Formula & Symmetry & System & Theory & Remark & Computed widest gap near the Fermi level [eV] & Computed gap between filled and empty levels [eV] \\
\hline
Cs2MnBr6 & Fm-3m, no. 225 & Bi on the Mn site (Bi_Mn), substitution level 1/4 & DFT (PBEsol) & doubtful: the moment doesn't fit the electron count, so bands are partly filled on this k-mesh & 0.741 & 0.000 \\